First-principles data

Ru1 Sb2 U1 in #129 / BEEF-vdW (remark: doubtful) / formation energy: -0.38 eV per atom
Ga2AlPS3 in Cm / LDA / calculated band gap: 1.00 eV
Al1 In6 La8 Tl1 in #42 / PBEsol / density of states within about 0.4 eV of the Fermi level: 1.250 states/eV per atom
Au1 Ni1 Sn8 in #21, -1% biaxial strain in the (001) plane / r2SCAN / longest distance from Sn to its first shell of neighbours: 3.267 Å / strain normal to the (001) plane: 0.522 %
Nb2Re2S7Te in Pm, +1.5% uniaxial strain along [010], other dimensions held / r²SCAN+rVV10 / electron effective mass: 2.13 electron masses
Hg3 S6 Te2 Zn5 in #156, -1% uniaxial strain along [0001] / PBEsol / volume: 23.5 Å³ per atom
PtNi6Ge in P-6m2, spins ferromagnetic / LDA (remark: doubtful: it includes the strain energy of another functional's geometry) / formation energy: -0.17 eV per atom
Cl4 Si1 in #217, at 0.5 GPa / HSE06+D3 / calculated smallest direct gap: 7.564 eV / hole mass (harmonic mean over directions): 2.100 m_e / median energy of the optical transitions: 12.06 eV
Cl5 Rb2 Sb1 Se1 in #107 / TPSSh / volume: 33.0 Å³ per atom
Co3 Fe1 In4 Ti8 in #1 / PBEsol / density of states within about 0.4 eV of the Fermi level: 0.891 states/eV per atom
Al2 S1 Se2 in #71 / r2SCAN / calculated smallest direct gap: 1.448 eV
Mg2Ni3Si in R-3m, -1% uniaxial strain along [0001] / MS2 / density of states within about 0.2 eV of the Fermi level: 0.370 states/eV per atom
Au3 Co2 Ti3 in #189 / LDA / formation energy: -0.49 eV per atom
KBaBi in P-62m / MS2 / formation energy: -0.70 eV per atom
BaSrCrSnO6 in F-43m, +3% biaxial strain in the (001) plane / r2SCAN / density: 6.177 g/cm³ / mean distance to the nearest neighbour: 2.138 Å / shortest distance from Sn to its first shell of neighbours: 2.037 Å / longest distance from Sn to its first shell of neighbours: 2.099 Å / strain normal to the (001) plane: -2.054 %
B1 Ga2 In3 Sb6 in #156, -2% biaxial strain in the (11-20) plane / rMS-RPBEl / calculated band gap: 0.00 eV
Hg2 Li1 Mg3 in #123 / MN12-SX / density of states within about 0.2 eV of the Fermi level: 0.250 states/eV per atom
anatase TiO2 in I41/amd, +2.25% shear strain between [001] and [110] / HSE06 / calculated smallest direct gap: 4.022 eV / energy relative to the unstrained cell: 0.941 meV/atom / shear stress: 1.165 GPa; vs experiment: unstrained TiO2 (anatase, I41/amd): smallest direct gap = 3.5 eV
N1 Ti3 Zr3 in #1, at 3 GPa / r2SCAN / lattice constant a: 4.904 Å / lattice constant b: 5.194 Å / lattice constant c: 5.464 Å / density: 5.795 g/cm³ / mean distance to the nearest neighbour: 2.140 Å / shortest distance from Zr to its first shell of neighbours: 2.209 Å
S1 Se1 Si1 in #127 / PBEsol / formation energy: 0.14 eV per atom
Fe3 Ni1 in #65 / EAM (force field) / volume: 11.7 Å³ per atom
In5 P1 Sb4 in #160 / AM05 / density of states within about 0.2 eV of the Fermi level: 0.047 states/eV per atom
Sr2Bi2O2Se3 in C2/m / PBEsol / hole mass (harmonic mean over directions): 0.392 m_e
Cl6 Cs1 In1 Pb1 in #149, -1.5% biaxial strain in the (0001) plane / MACE-MPA-0 (machine-learned potential) / energy relative to the unstrained cell: 1.478 meV/atom / mean in-plane stress, positive in tension: -0.394 GPa